Calculated properties

| compound | space group | case | method | result |
|---|---|---|---|---|
| Ta-Mn-Pt compound TaMn4Pt | F-43m | - | r2SCAN+rVV10 | atomic volume 12 Å3/atom |
| Ta-Nb compound Ta3Nb2 | I4/mmm | - | HSE | calculated electronic band gap 0.0 eV |
| Sr2TlTaO6 | Fm-3m | - | HSE | calculated Eg^dir 4.819 eV; Hill shear modulus 50.12 GPa; E_VRH 135.8 GPa; C11 261.6 GPa; C12 102.1 GPa; C44 36.39 GPa |
| Cu2PS4 | I-42m | (001) biaxial strain, ε = +2.4% | HSE | DOS within ~0.2 eV of EF 0.541 states/eV per atom; total energy per atom referenced to zero strain 3.409 meV per atom; half-trace of the in-plane stress tensor (compression negative) 1.172 GPa |
| Na3Li3H4At2 | C222 | - | EV93 | mean clamped-ion dielectric constant 3.966; orientationally averaged refractive index in the long-wavelength limit 1.991 |
| cesium cadmium tin bromide Cs2CdSnBr6 | Fm-3m | - | HSE | calculated Eg^dir 2.729 eV |
| LaPtNiSn | R3m | - | PBEsol+DMFT | largest long-lived d-shell local moment in the paramagnetic state 0.094 μ_B; maximum equal-time d-shell moment 0.971 μ_B; quasiparticle mass renormalisation 1.189 |
| PdNiGe | P4/nmm | +1.5% biaxial strain in the (110) plane, other dimensions held | MGGAC | DOS within ~0.2 eV of EF 0.174 states/eV per atom |
| Hf2GeN | P6_3/mmc | +2.4% biaxial strain in (0001), no Poisson relaxation | WC | DOS within ~0.2 eV of EF 0.396 states/eV per atom |
| Ti2Zn2InGa | P-6m2 | - | HSE | DOS within ~0.2 eV of EF 0.175 states/eV per atom |
| magnesium oxide MgO4 | P2/m | - | rVV10 | DOS within ~0.2 eV of EF 0.573 states/eV per atom |
| YFe2GeSi | I4mm | (001) biaxial strain, ε = +0.75% | MACE-MPA-0 (machine-learned potential) | total energy per atom referenced to zero strain 0.669 meV per atom; half-trace of the in-plane stress tensor (compression negative) 0.935 GPa |